Calculated properties

Q: What does r²SCAN give for β-ytterbium disilicate?
A: The computed smallest direct band-gap energy E_g,dir is 1.01 eV and the computed E_g (with SOC) is 0.68 eV.

Q: What does r²SCAN give for HoPS [Pnma] (remark: 4f levels left out)?
A: The computed smallest direct band-gap energy E_g,dir is 0.44 eV.

Q: What does r²SCAN+rVV10 give for W2MoSe2S4 [P3m1]?
A: The computed smallest direct band-gap energy E_g,dir is 1.27 eV and the computed E_g (with SOC) is 1.04 eV.

Task: estimate the r²SCAN+rVV10 result for K2PrBr5 [Pnma] (remark: 4f levels left out).
Answer: computed smallest direct band-gap energy E_g,dir 4.39 eV

Q: What does r²SCAN+rVV10 give for ordered Cd0.2Zn0.8Te0.8S0.2 [Imm2]?
A: The computed smallest direct band-gap energy E_g,dir is 1.54 eV and the computed E_g (with SOC) is 1.34 eV.

Q: What does r²SCAN+rVV10 give for BaSr2As2 [P-3m1]?
A: The computed smallest direct band-gap energy E_g,dir is 1.76 eV.

Q: What does r²SCAN give for Mg2ZnWO6 [R3]?
A: The computed smallest direct band-gap energy E_g,dir is 3.49 eV and the computed E_g (with SOC) is 3.29 eV.

Task: estimate the r²SCAN result for nadorite (PbSbO2Cl).
Answer: computed smallest direct band-gap energy E_g,dir 2.36 eV and computed E_g (with SOC) 2.20 eV